DFT results

According to r²SCAN, the yttrium zinc silicide Y16ZnSi11 (P-4) has a largest atom-resolved magnetic moment of 0.19 μ_B, a saturation magnetization of 0.00 T, an unsigned degree of spin polarisation at E_F of 0.00 % and a magnetic energy difference ΔE = E_other − E_FM (lowest-energy other order) of -12 meV per magnetic atom.
At the r²SCAN level, the strontium gallium germanide Sr10GaGe5 (I422) shows a largest atom-resolved magnetic moment of 0.42 μ_B, a saturation magnetization of 0.02 T, an unsigned degree of spin polarisation at E_F of 70 % and a magnetic energy difference ΔE = E_other − E_FM (lowest-energy other order) of 15.6 meV per magnetic atom.